Computed values

We ran optB88-vdW//r²SCAN+rVV10 on a full inhibitor layer of aniline (bound by aniline → C6H6N* + ½ H2) on bare Co(0001) (1.47 nm² cell, 2.0 molecules per nm²) (remark: r2SCAN+rVV10 missed its lab check on layers' densities and losses) and found that its mean reaction energy per molecule is -1.03 eV and its adsorption reaction energy of the weakest-bound molecule in the layer (negative = exothermic) is -0.84 eV. When a full inhibitor layer of 2,2,6,6-tetramethyl-3,5-heptanedione (enol) (bound by Hthd → C11H19O2* + ½ H2) on clean Ru(0001) (supercell area 1.57 nm², surface density 1.9 molecules per nm²) is calculated with rev-vdW-DF2//r²SCAN+rVV10 (remark: r2SCAN+rVV10 missed its lab check on layers' densities and losses), the mean reaction energy per molecule is -1.15 eV and the adsorption reaction energy of the weakest-bound molecule in the layer (negative = exothermic) is -0.53 eV. When a full inhibitor layer of trichloro(propyl)silane (bound by Si(nPr)Cl3 + H* → SiC3H7Cl2* + HCl) on amorphous HfO₂ with 6.7 OH/nm² (supercell area 1.19 nm², surface density 2.5 molecules per nm²) is calculated with ωB97M-V//r²SCAN+rVV10 (remark: r2SCAN+rVV10 missed its lab check on layers' densities and losses; one patch of a glass that a learned potential made), the mean reaction energy per molecule is -0.91 eV and the adsorption reaction energy of the weakest-bound molecule in the layer (negative = exothermic) is -0.78 eV. We ran rev-vdW-DF2//r²SCAN+rVV10 on a full inhibitor layer of (dimethylamino)trimethylsilane (bound by SiMe3(NMe2) → SiC5H14N* + ½ H2) on clean Cu(111) (supercell area 1.48 nm², surface density 2.7 molecules per nm²) (remark: r2SCAN+rVV10 missed its lab check on layers' densities and losses; the full layer is unfavourable at 200 °C and 100 Pa; the full layer's count is a toss-up; this layer may not form) and found that its mean reaction energy per molecule is 0.28 eV and its adsorption reaction energy of the weakest-bound molecule in the layer (negative = exothermic) is 0.39 eV. We ran r²SCAN+rVV10 on a full inhibitor layer of benzenethiol (bound by PhSH → C6H5* + S* + ½ H2) on bare W(110) (1.48 nm² cell, 2.0 molecules per nm²) (remark: this method missed its lab check on layers' densities and losses; the first product reacted further; this form may be reached only by further steps) and found that its mean reaction energy per molecule is -5.65 eV and its adsorption reaction energy of the weakest-bound molecule in the layer (negative = exothermic) is -4.98 eV. We ran r²SCAN+rVV10 on a full inhibitor layer of phenylphosphonic acid (bound by PhPO3H2 + OH* → PC6H6O3* + H2O) on amorphous SiO₂ with 4.1 OH/nm² (supercell area 1.45 nm², surface density 3.4 molecules per nm²) (remark: this method missed its lab check on layers' densities and losses; one patch of a glass that a learned potential made; the slab has a lower form) and found that its mean reaction energy per molecule is -0.78 eV and its adsorption reaction energy of the weakest-bound molecule in the layer (negative = exothermic) is -0.49 eV. When a full inhibitor layer of 3-hexyne (bound by hexyne → C6H9* + ½ H2) on bare Mo(110) (1.54 nm² cell, 3.3 molecules per nm²) is calculated with r²SCAN+rVV10 (remark: this method missed its lab check on layers' densities and losses), the mean reaction energy per molecule is -3.30 eV and the adsorption reaction energy of the weakest-bound molecule in the layer (negative = exothermic) is -2.67 eV. We ran rev-vdW-DF2//r²SCAN+rVV10 on a full inhibitor layer of butanoic acid (bound by nPrCOOH + NH2* → C4H7O2* + NH3) on amorphous Si₃N₄ surface with 4.3 NH₂ nm⁻² and 4.3 NH nm⁻² (supercell area 1.16 nm², surface density 4.3 molecules per nm²) (remark: r2SCAN+rVV10 missed its lab check on layers' densities and losses; one patch of a glass that a learned potential made; the slab has a lower form) and found that its mean reaction energy per molecule is -0.60 eV and its adsorption reaction energy of the weakest-bound molecule in the layer (negative = exothermic) is -0.49 eV. We ran rev-vdW-DF2//r²SCAN+rVV10 on a full inhibitor layer of benzotriazole (bound by benzotriazole + OH* → C6H4N3* + H2O) on amorphous Al₂O₃ with 7.2 OH/nm² (supercell area 1.11 nm², surface density 3.6 molecules per nm²) (remark: r2SCAN+rVV10 missed its lab check on layers' densities and losses; one patch of a glass that a learned potential made; the slab has a lower form) and found that its mean reaction energy per molecule is -0.43 eV and its adsorption reaction energy of the weakest-bound molecule in the layer (negative = exothermic) is -0.16 eV. We ran r²SCAN+rVV10 on a full inhibitor layer of bis(dimethylamino)dimethylsilane (bound by SiMe2(NMe2)2 → SiC4H12N* + C2H6N*) on bare (100) face of TiN (supercell area 1.78 nm², surface density 1.1 molecules per nm²) (remark: this method missed its lab check on layers' densities and losses) and found that its mean reaction energy per molecule is -1.56 eV and its adsorption reaction energy of the weakest-bound molecule in the layer (negative = exothermic) is -1.59 eV.